Simulation summary

Calculations on a N-for-O substitution (N_O) in LuBiO3 (#15) (Wyckoff site 8f, x = 0.08, y = 0.17, z = 0.08, optimal growth conditions for forming this defect) with r2SCAN with HSE06 band edges yield a defect formation energy with E_F halfway between the VBM and CBM of 3.38 eV.
Calculations on Si on Y's site next to interstitial O in cubic Y2O3 (Ia-3) with r²SCAN (remark: the host may rearrange around Si_Y–O_i(+3)) yield a binding energy (energy cost of separating the pair) for (Si_Y-O_i)[+3] formed from Si_Y[+2] + O_i[+1] of 0.35 eV.
With r²SCAN, we obtain for an Y3FeGa3Ge2(11-20) slab (#189) (Ga-terminated, with 2 Y beneath) a WF of 2.79 eV.
With r²SCAN, we obtain for a neutral Ni-site vacancy (V_Ni) in LaNi2P2 (#139) (Ni-rich limit) a defect formation energy (no ionic relaxation) of 1.16 eV and a total moment difference (final − initial) of 0.0 Bohr magnetons.
With r²SCAN, we obtain for the (100) surface of Rh2Sn (Pnma) (ending in Rh over Rh and Sn) a WF of 4.47 eV.
With HSE06, we obtain for a randomly substituted solid solution of CaVxTi1−xO3 (x = 0.375) (#62) a computed bandgap of 2.40 eV.
With r²SCAN, we obtain for a Ni2GaO4(110) slab (#227) (NiGaO2-terminated, with O beneath) a WF of 5.28 eV.
With r²SCAN, we obtain for the (110) face of strontium gallium tantalate (Sr2GaTaO6) (#87) (Sr2O2-terminated, with O beneath, from the bulk band edges) an electron affinity χ of -0.23 eV.